First-principles data

According to r2SCAN+rVV10, tetragonal Sn3PSe2 [I4/mmm, #139] has a reflectance (450 nm) of 65 %, a reflectance (550 nm) of 68 %, a reflectance (633 nm) of 63 % and a reflectance (650 nm) of 62 %. At the r2SCAN meta-GGA level, Rh3PtIn4 [I4/mmm] shows a reflectance (450 nm) of 39 %, a reflectance (550 nm) of 46 %, a reflectance (633 nm) of 48 % and a reflectance (650 nm) of 49 %. At the r2SCAN meta-GGA level, Y5Si3C [P63/mcm] shows a reflectance (450 nm) of 42 %, a reflectance (550 nm) of 48 %, a reflectance (633 nm) of 41 % and a reflectance (650 nm) of 41 %. According to r2SCAN meta-GGA, tetragonal Ti2AuGa [P4/mmm, #123] has a reflectance (450 nm) of 49 %, a reflectance (550 nm) of 50 %, a reflectance (633 nm) of 49 % and a reflectance (650 nm) of 49 %.